Calculated properties

We ran PBEsol ΔSCF on r2SCAN+rVV10 geometries on a Cl atom (bonded to 3 Co of the surface) of reacted SiMe3Cl (split into C2H6Si (on Co), CH3 (on Co) and Cl (on Co)) on bare Co(0001) (coverage 1.19 per nm²) (remark: not checked against measurements; other products may be lower) and found that its core-level Cl 2p3/2 binding-energy shift (relative to Cl bonded to Si in gaseous SiMe3Cl, after adding the adsorbate-free surface's work function) is -1.43 eV.
We ran r2SCAN ΔSCF on r2SCAN+rVV10 geometries on a Cl atom (bonded to Si of the surface) of reacted BCl3 (split into BCl2F (with F from the slab, with no bond to the surface) and Cl (on Si)) on Si(100)-(2×1):F with F–Si–Si–F dimers (at a coverage of 0.85/nm²) (remark: not checked against measurements; other products may be lower) and found that its core-level Cl 2p3/2 binding-energy shift (relative to Cl bonded to B in gaseous BCl3) is -1.71 eV, its initial-state part of the Cl 2p3/2 shift (relative to Cl bonded to B in gaseous BCl3) is 0.52 eV and its final-state (screening) part of the Cl 2p3/2 shift (relative to Cl bonded to B in gaseous BCl3) is -2.23 eV.
We ran PBEsol ΔSCF on r2SCAN+rVV10 geometries on a Cl atom (bonded to Si of the surface; one of 2 alike) of reacted Cl2 (split into 2 × Cl (on Si)) on bare NiSi(010), in the setting Pnma, whose b is the shortest axis (coverage 0.89 per nm²) (remark: not checked against measurements; the thin slab distorts; the surface is metastable, as it has a lower form; other products may be lower) and found that its core-level Cl 2p3/2 binding-energy shift (relative to Cl bonded to Cl in gaseous Cl2, after adding the adsorbate-free surface's work function) is -4.55 eV.
We ran RPBE ΔSCF on r2SCAN+rVV10 geometries on a Cl atom (bonded to Al and 2 Ru of the surface) of reacted HfCl4 (split into Cl3Hf (on Al and Ru) and Cl (on Al and Ru)) on bare, unpassivated (110) RuAl (at a coverage of 1.00/nm²) (remark: not checked against measurements; other products may be lower) and found that its core-level Cl 2p3/2 binding-energy shift (relative to Cl bonded to Hf in gaseous HfCl4, after adding the adsorbate-free surface's work function) is -2.56 eV.
When a Cl atom (bonded to Hf, and to 2 Ru of the surface; one of 2 alike) of intact adsorbed HfCp2Cl2 on adsorbate-free Ru (0001) facet (at a coverage of 0.99/nm²) is calculated with PBEsol ΔSCF on r2SCAN+rVV10 geometries (remark: not checked against measurements; at best metastable, as a reacted form is lower), the core-level Cl 2p3/2 binding-energy shift (relative to Cl bonded to Hf in gaseous HfCp2Cl2, after adding the adsorbate-free surface's work function) is 0.19 eV.
When a Cl atom (in Cl3Ge; bonded to Ge; one of 2 alike) of reacted GeCl4 (split into Cl3Ge (on Co and Si) and Cl (on Co and Si)) on adsorbate-free (111) surface of CoSi2 with Si/Co/Si as its top three atomic layers (at a coverage of 0.91/nm²) is calculated with PBEsol ΔSCF on r2SCAN+rVV10 geometries (remark: not checked against measurements; other products may be lower), the core-level Cl 2p3/2 binding-energy shift (relative to Cl bonded to Ge in gaseous GeCl4, after adding the adsorbate-free surface's work function) is -2.77 eV.
When a Cl atom (in ClSi; bonded to Si) of reacted SiCl2 (split into ClSi (on Cu) and Cl (on Cu)) on adsorbate-free Cu (111) facet (at a coverage of 1.14/nm²) is calculated with RPBE ΔSCF on r2SCAN+rVV10 geometries (remark: not checked against measurements; other products may be lower), the core-level Cl 2p3/2 binding-energy shift (relative to Cl bonded to Si in gaseous SiCl2, after adding the adsorbate-free surface's work function) is -2.29 eV.
We ran r2SCAN ΔSCF on r2SCAN+rVV10 geometries on a Cl atom (bonded to Zr; accepting an H bond from N; one of 3 alike) of intact adsorbed ZrCl4 on β-Si3N4(0001) slab terminated by 6.0 NH2 and 6.0 NH per square nanometer of surface (at a coverage of 0.67/nm²) (remark: not checked against measurements) and found that its core-level Cl 2p3/2 binding-energy shift (relative to Cl bonded to Zr in gaseous ZrCl4) is -2.57 eV, its initial-state part of the Cl 2p3/2 shift (relative to Cl bonded to Zr in gaseous ZrCl4) is -1.56 eV and its final-state (screening) part of the Cl 2p3/2 shift (relative to Cl bonded to Zr in gaseous ZrCl4) is -1.01 eV.
When a Cl atom (bonded to Si, and to Al of the surface) of intact adsorbed SiHCl3 on bare α-Al2O3(0001) (coverage 0.73 per nm²) is calculated with HSE06 ΔSCF on r2SCAN+rVV10 geometries (remark: not checked against measurements; at best metastable, as a reacted form is lower; a bond of the surface opens), the core-level Cl 2p3/2 binding-energy shift (relative to Cl bonded to Si in gaseous SiHCl3) is -1.68 eV.
We ran HSE06 ΔSCF on r2SCAN+rVV10 geometries on a Cl atom (in ClMoO2; bonded to Mo; accepting an H bond from O) of the adsorbed product of the step O-H* + MoO2Cl2 → O-MoO2Cl* + HCl on GaN(0001), with OH on three in four of the top Ga atoms and H2O on the rest (coverage 0.95 per nm²) (remark: not checked against measurements; the slab has an unscreened polarization field; the surface is metastable, as it has a lower form; the product may have lower forms) and found that its core-level Cl 2p3/2 binding-energy shift (relative to Cl bonded to Mo in gaseous MoO2Cl2) is -3.51 eV.
We ran PBEsol ΔSCF on r2SCAN+rVV10 geometries on a Cl atom (in C3H7ClSi; bonded to Si; accepting an H bond from O) of the adsorbed product of the step O-H* + O-Si(nPr)Cl2* → (O)2Si(nPr)Cl* + HCl (earlier: Si(nPr)Cl3 binds at O-H and loses Cl as HCl) on amorphous SiO2 surface with OH at an areal density of 4.1 nm⁻² (at a coverage of 0.69/nm²) (remark: not checked against measurements; one small patch, and a learned potential made the glass; the surface is metastable, as it has a lower form; the product may have lower forms) and found that its core-level Cl 2p3/2 binding-energy shift (relative to Cl bonded to Si in gaseous Si(nPr)Cl3) is -0.16 eV.
When a Cl atom (bonded to Al and 2 Ni of the surface) of reacted PCl3 (split into P (on Al and Ni) and 3 × Cl (on Al and Ni)) on bare NiAl(110) (coverage 1.08 per nm²) is calculated with PBEsol ΔSCF on r2SCAN+rVV10 geometries (remark: not checked against measurements; other products may be lower), the core-level Cl 2p3/2 binding-energy shift (relative to Cl bonded to P in gaseous PCl3, after adding the adsorbate-free surface's work function) is -2.55 eV.
When a Cl atom (bonded to Ta) of intact adsorbed TaCl5 on bare, unpassivated (100) TiN (at a coverage of 0.86/nm²) is calculated with RPBE ΔSCF on r2SCAN+rVV10 geometries (remark: not checked against measurements; a charge-transfer final state, so the main line may lie higher), the core-level Cl 2p3/2 binding-energy shift (relative to Cl bonded to Ta in gaseous TaCl5, 2.27 Å from its heavy neighbour, after adding the adsorbate-free surface's work function) is -5.51 eV.
We ran HSE06 ΔSCF on r2SCAN+rVV10 geometries on a Cl atom (bonded to 2 Al of the surface) of reacted AlCl3 (split into AlCl2 (on Al and N) and Cl (on Al)) on bare, unpassivated (10-10) AlN (at a coverage of 1.08/nm²) (remark: not checked against measurements; other products may be lower) and found that its core-level Cl 2p3/2 binding-energy shift (relative to Cl bonded to Al in gaseous AlCl3) is -2.79 eV.
When a Cl atom (bonded to Hf, and to In of the surface; one of 2 alike) of intact adsorbed HfCl4 on bare InP(110) (coverage 0.68 per nm²) is calculated with PBEsol ΔSCF on r2SCAN+rVV10 geometries (remark: not checked against measurements), the core-level Cl 2p3/2 binding-energy shift (relative to Cl bonded to Hf in gaseous HfCl4) is -2.32 eV.
We ran PBEsol ΔSCF on r2SCAN+rVV10 geometries on a Cl atom (in Cl2HSi; bonded to Si; one of 2 alike) of reacted SiHCl3 (split into Cl2HSi (on O) and Cl (on Mo)) on 0.5 ML O(3-fold hollow)/Mo(110)-(2×1) (at a coverage of 0.89/nm²) (remark: not checked against measurements; other products may be lower) and found that its core-level Cl 2p3/2 binding-energy shift (relative to Cl bonded to Si in gaseous SiHCl3, after adding the adsorbate-free surface's work function) is -1.26 eV.
When a Cl atom (in Cl3Zr; bonded to Zr) of reacted ZrCl4 (split into Cl3Zr (on Hf and O) and Cl (on Hf)) on hydroxylated monoclinic HfO2(-111), with 2.3 terminal OH and 2.3 bridging OH per nm² (coverage 0.76 per nm²) is calculated with PBEsol ΔSCF on r2SCAN+rVV10 geometries (remark: not checked against measurements; other products may be lower), the core-level Cl 2p3/2 binding-energy shift (relative to Cl bonded to Zr in gaseous ZrCl4) is -2.64 eV.
We ran PBEsol ΔSCF on r2SCAN+rVV10 geometries on a Cl atom (bonded to B, and to Ti of the surface; one of 3 alike) of intact adsorbed BCl3 on bare C54-TiSi2(001) (coverage 0.64 per nm²) (remark: not checked against measurements; the thin slab distorts; the surface is metastable, as it has a lower form) and found that its core-level Cl 2p3/2 binding-energy shift (relative to Cl bonded to B in gaseous BCl3, after adding the adsorbate-free surface's work function) is -3.04 eV.
We ran HSE06 ΔSCF on r2SCAN+rVV10 geometries on a Cl atom (bonded to Zn; accepting 2 H bonds from O) of intact adsorbed ZnCl2 on amorphous InGaZnO4 with 6.9 OH per nm² (coverage 0.86 per nm²) (remark: not checked against measurements; one small patch, and a learned potential made the glass; the surface is metastable, as it has a lower form; a bond of the surface opens) and found that its core-level Cl 2p3/2 binding-energy shift (relative to Cl bonded to Zn in gaseous ZnCl2) is -2.34 eV.
When a Cl atom (bonded to 3 Rh of the surface) of the adsorbed product of the step MoO2Cl2 → MoO2Cl* + Cl* on adsorbate-free Rh (111) facet (at a coverage of 1.01/nm²) is calculated with r2SCAN ΔSCF on r2SCAN+rVV10 geometries (remark: not checked against measurements; the product may have lower forms), the core-level Cl 2p3/2 binding-energy shift (relative to Cl bonded to Mo in gaseous MoO2Cl2, after adding the adsorbate-free surface's work function) is -2.90 eV, the initial-state part of the Cl 2p3/2 shift (relative to Cl bonded to Mo in gaseous MoO2Cl2, after adding the adsorbate-free surface's work function) is 0.26 eV and the final-state (screening) part of the Cl 2p3/2 shift (relative to Cl bonded to Mo in gaseous MoO2Cl2, after adding the adsorbate-free surface's work function) is -3.16 eV.
We ran RPBE ΔSCF on r2SCAN+rVV10 geometries on a Cl atom (in Cl4Mo; bonded to Mo, and to W of the surface; one of 2 alike) of the adsorbed product of the step MoCl5 → MoCl4* + Cl* on adsorbate-free W (110) facet (at a coverage of 0.88/nm²) (remark: not checked against measurements; the product may have lower forms) and found that its core-level Cl 2p3/2 binding-energy shift (relative to Cl bonded to H in gaseous HCl, after adding the adsorbate-free surface's work function) is -3.76 eV.
We ran PBEsol ΔSCF on r2SCAN+rVV10 geometries on a Cl atom (bonded to B, and to Ir of the surface; one of 2 alike) of intact adsorbed BCl3 on p(2×2)-O/Ir(111) (0.25 ML, fcc hollow) (at a coverage of 0.98/nm²) (remark: not checked against measurements; partly dissociated, with a bond stretched by over 18%; a bond of the surface opens) and found that its core-level Cl 2p3/2 binding-energy shift (relative to Cl bonded to B in gaseous BCl3, after adding the adsorbate-free surface's work function) is -2.93 eV.
We ran r2SCAN ΔSCF on r2SCAN+rVV10 geometries on a Cl atom (bonded to Ge of the surface) of reacted ClF3 (split into Cl (on Ge) and 3 × F (on Ge)) on bare Ge(100) in the p(2×2) buckled-dimer reconstruction (at a coverage of 0.78/nm²) (remark: not checked against measurements; other products may be lower) and found that its core-level Cl 2p3/2 binding-energy shift (relative to Cl bonded to 3 F in gaseous ClF3) is -9.73 eV, its initial-state part of the Cl 2p3/2 shift (relative to Cl bonded to 3 F in gaseous ClF3) is -6.75 eV and its final-state (screening) part of the Cl 2p3/2 shift (relative to Cl bonded to 3 F in gaseous ClF3) is -2.98 eV.